First-principles data

formula  symmetry  case  method  remark  result
bare ruthenium (0001) substrate  -  band of the torsion of CH3 bonded to Si (mixed with the torsion of CH3 bonded to N; one mode per cell) at the reacting site after the step SiMe3* → SiMe2* + Me* (earlier: SiMe3(NMe2) dissociates at its bond to NMe2), 1.0 nm² cell  PBEsol  such values missed their lab check in r2SCAN+rVV10; the product may have lower forms  harmonic vibrational frequency 361 cm-1
Ge  -  S-O pair (S_Ge–O_i), at the measured lattice, charge +1, spin 1/2, about C1 symmetry, nucleus: Ge with 4 Ge at 2.44 to 2.45 Å, 3.94 Å from the atom with the most spin  DD-PBE0 on HSE06 geometries  -  Voronoi spin population of the atom 0.028 electrons
gas-phase formation of BBr2NHC(CH3)3 and HBr from BBr3 and (CH3)3CNH2 by protonolysis  -  -  PBE0-D3(BJ)//ωB97X-D3(BJ)  the same calculation in ωB97M-V missed its lab check on activation energies  ΔH‡(298 K) relative to separated reactants on the singlet surface -27.0 kJ mol⁻¹
In-Ga-Zn oxide (amorphous, 1:4:1 metal atomic ratio)  -  Ga atom (bonded to 5 O; 3.79 Å from the defect) at an O vacancy (charge 0; the missing O was bonded to 3 In and 1 Ga; nearest metals Ga at 1.6 Å, In at 1.8 Å, In at 2.6 Å, In at 2.7 Å and Ga at 3.2 Å)  HSE06 on r2SCAN geometries  such values missed their lab check; a learned potential made the glass  ⁷¹Ga quadrupolar coupling constant C_Q -12.9 MHz
AlP  F-43m  Cd on Al's site at the P core of the 30° Shockley partial, Burgers vector 1/6⟨112⟩, line along ⟨110⟩, glide plane (111), core structure: glide set, with its core atoms paired along the line, one defect per 15.5 Å of line  r2SCAN  -  distance between Cd and its closest neighboring atom at the core, charge -1 2.54 Å; Löwdin atomic charge of Cd at the dislocation core (defect charge state -1) 1.30 e; distance of the lowest-energy site from the dislocation core centre, charge state -1 1.8 Å; percentage excess in Voronoi volume, in the pristine core, at its preferred site in charge state -1 8.7 %
S on O's site near the interface of amorphous HfO2 on monolayer WS2  -  0.7 Å into the amorphous HfO2 from interface 1, at a site bonded to 2 Hf  HSE06+D3(BJ)  one site in one model; not converged with the cell's size; this method missed its lab check  E_t − E_V (+2/0, ML WS2) 0.76 eV; (+2/0) transition level below the conduction band minimum of monolayer WS2 1.31 eV; +2/0 trap level above the valence band edge of amorphous HfO2 2.02 eV; conduction band minimum of amorphous HfO2 minus the (+2/0) charge transition level 3.53 eV
amorphous Ga-Zn oxide (Ga:Zn = 1:1)  -  Zn atom (bonded to 4 O; 3.83 Å from the defect) at an O vacancy (charge 0; the missing O was bonded to 2 Ga and 1 Zn; nearest metals Ga at 1.5 Å, Ga at 1.7 Å, Ga at 3.5 Å, Ga at 3.6 Å and Zn at 3.6 Å)  LAK on r2SCAN geometries  such values missed their lab check; a learned potential made the glass; includes a lasting rearrangement of the glass  ⁶⁷Zn NMR quadrupolar coupling parameter C_Q 18.9 MHz
alpha-Al2O3  R-3c, no. 167  La-Mg pair (La_Al–Mg_Al), charge 0, spin 1/2, about C1 symmetry, nucleus: O with 4 Al at 1.86 to 1.99 Å, 2.74 Å from the atom with the most spin  r2SCAN on HSE06 geometries  -  nuclear quadrupole coupling constant of ¹⁷O 2.18 MHz; Voronoi spin population of the atom 0.025 electrons
monoclinic HfO2  P21/c, no. 14  Nb-vacancy pair (Nb_Hf–Va_O), charge -3, spin 1, on the O site with 3 Hf at a mean 2.08 Å, about C1 symmetry, nucleus: O with 3 Hf at 2.07 to 2.15 Å, 2.83 Å from the atom with the most spin  DD-PBE0 on HSE06 geometries  the ground state is unsure  isotropic hyperfine parameter a for ¹⁷O -7.68 MHz; anisotropic ¹⁷O hyperfine coupling constant b (A∥ = a + 2b) -1.16 MHz; nuclear quadrupole coupling constant of ¹⁷O 1.72 MHz; Voronoi spin population of the atom 0.026 electrons
β-Si3N4 (10-10) surface without adsorbates  -  C atom (bonded to 2 C and N) of intact adsorbed aniline, coverage 0.76 per nm²  r2SCAN ΔSCF on r2SCAN+rVV10 geometries  not checked against measurements; at best metastable, as a reacted form is lower; a bond of the surface opens  initial-state part of the C 1s shift (relative to C bonded to N and 2 C in gaseous aniline) 3.13 eV
monoclinic Hf0.5Zr0.5O2, space group P21/c, doped with silver (6.25% of cation sites) and containing 4.69% compensating oxygen vacancies  -  stress-free, one quasi-random Hf15Zr15Ag2O61 cell  r2SCAN  not checked against measurements  average ion-clamped dielectric constant ε_∞ 4.68
one V atom on suspended single-layer 1H-WSe2 with one O substituting for Se on the upper side  -  where it lands from above, in a periodic sheet of 81 atoms  HSE06+rVV10 on r2SCAN+rVV10 geometries  -  E_HOMO − E_vac (atom side) -4.02 eV; absolute LUMO level on the vacuum scale, atom side -3.51 eV